DFT results

Y2H4Se (R-3m) was studied in r²SCAN, where its mean atoms-in-molecules (AIM) charge on Y equals 1.96 e, its mean atoms-in-molecules (AIM) charge on H equals -0.66 e and its mean atoms-in-molecules (AIM) charge on Se equals -1.28 e. K3AsSe4 (Pnma) was studied in r2SCAN+rVV10, where its mean atoms-in-molecules (AIM) charge on K equals 0.82 e, its mean atoms-in-molecules (AIM) charge on As equals 0.65 e and its mean atoms-in-molecules (AIM) charge on Se equals -0.78 e. Within r2SCAN+rVV10, RbTlSnSe$_3$ (C2/m) is found to have a mean atoms-in-molecules (AIM) charge on Rb of 0.81 e, a mean atoms-in-molecules (AIM) charge on Tl of 0.60 e, a mean atoms-in-molecules (AIM) charge on Sn of 1.24 e and a mean atoms-in-molecules (AIM) charge on Se of -0.89 e. Within r²SCAN, HfMoMn4 (F-43m) is found to have a mean atoms-in-molecules (AIM) charge on Hf of 1.37 e, a mean atoms-in-molecules (AIM) charge on Mo of -0.30 e and a mean atoms-in-molecules (AIM) charge on Mn of -0.27 e.